First-principles data

CoNiSi4 (space group P4/mmm), +1.5% biaxial strain in the (001) plane | SevenNet-0 (machine-learned potential) | E_strained − E_unstrained 1.431 meV atom⁻¹ | average in-plane stress (σxx + σyy)/2 (tensile > 0) 1.315 GPa
Ti (space group Fm-3m) | vdW-DF | calculated bandgap energy 0.00 eV [measured: Ti (hexagonal): band gap 0 eV (a metal, no gap)]